Calculated properties

K2Mg2SbBi in P4mm by DFT (PBEsol) => formation energy -0.5 eV/atom
Sr2LiSi in No. 38 by LAK (remark: doubtful: it includes the strain energy of another functional's geometry) => formation energy -0.2 eV/atom
K2PtSb2 in No. 63 by DFT (r2SCAN) => formation energy -0.6 eV/atom
Ti2CB in No. 164 by SCAN => formation energy -0.7 eV/atom
NiHgF6 in No. 148 by r2SCAN+rVV10 => formation energy -1.7 eV/atom
Cd4MgS4Te in No. 119 by DFT (r2SCAN) => formation energy -0.9 eV/atom
Sr2LaNi in No. 99 by hybrid DFT (HSE06) (remark: doubtful: it includes the strain energy of another functional's geometry) => formation energy 0.0 eV/atom
Nb2VMn3 in No. 123 by hybrid DFT (HSE06) => formation energy 0.5 eV/atom
Sc3InAlN5 in No. 44 by DFT (PBEsol) => formation energy -1.4 eV/atom
BaVNiAs2 in I-4m2 by TM (remark: doubtful: it includes the strain energy of another functional's geometry) => formation energy -0.8 eV/atom
Ba3BPO3 in P63/mmc by PBEsol+D3(BJ) (remark: doubtful: it includes the strain energy of another functional's geometry) => formation energy -2.3 eV/atom
Fe3Cu4Ga in No. 123 by SevenNet-0 (machine-learned potential) => formation energy 0.0 eV/atom
In2Ga5Sb7 in R3m by PET-OMAD-S (machine-learned potential) => formation energy -0.1 eV/atom
Sc3ZnIn3Si2 in No. 189 by PET-OMAD-S (machine-learned potential) => formation energy -0.4 eV/atom
H4SnP2F2 in No. 12 by rVV10 => formation energy -0.7 eV/atom
Sn3C in Imm2 by DFT (r2SCAN) => formation energy 0.6 eV/atom
D03 Mn3Si by DFT (PBEsol) (remark: doubtful) => formation energy -0.4 eV/atom [experiment: formation enthalpy -114 kJ/mol (298 K)]
NiPTe in No. 156 by hybrid DFT (HSE06) (remark: doubtful: it includes the strain energy of another functional's geometry) => formation energy -0.1 eV/atom
AuVO3 in R-3 by r2SCAN+rVV10 => formation energy -1.6 eV/atom
LaNiZnGe2 in No. 119 by DFT (PBEsol) => formation energy -0.6 eV/atom
Cs4TlCl5 in I4 by r2SCAN+SOC => formation energy -2.0 eV/atom
stannite Cu2MnGeSe4 by DFT-LDA (remark: doubtful: it includes the strain energy of another functional's geometry) => formation energy -0.2 eV/atom
Sc2SiSe in R-3m by r2SCAN-L => formation energy -1.3 eV/atom
KNaTeBrCl5 in P1 by DFT (r2SCAN) => formation energy -1.4 eV/atom
Ba2AlInO5 in No. 42 by DFT (r2SCAN) => formation energy -2.7 eV/atom
In5Ga3Sb8 in No. 119 by PET-OMat-S (machine-learned potential) => formation energy -0.1 eV/atom
Na3AgI3Br in No. 221 by OFR2 => formation energy -1.3 eV/atom
MgScCu in No. 63 by DFT (r2SCAN) => formation energy -0.2 eV/atom
Ba4SbAs3O14 in No. 12 by DFT (r2SCAN) => formation energy -2.0 eV/atom
CdSn3Te4 in P4/mmm by r2SCAN+SOC => formation energy -0.3 eV/atom
TiNi2Ge in No. 194 by DFT (r2SCAN) => formation energy -0.6 eV/atom
SrSn3S4 in No. 166 by DFT (PBEsol) => formation energy -0.9 eV/atom